Computed values

crystal  case  functional  remark  adsorption energy E_ads (negative = exothermic) [eV]
SiCl4 on an amorphous SiO2 surface with an Si-CH3 density of 4.1 nm⁻²  non-dissociative adsorption, θ = 0.69 nm⁻²  HSE06-D3//r²SCAN+rVV10  not checked against measurements; one small patch, and a learned potential made the glass; at best metastable, as a reacted form is lower in r2SCAN+rVV10  -0.55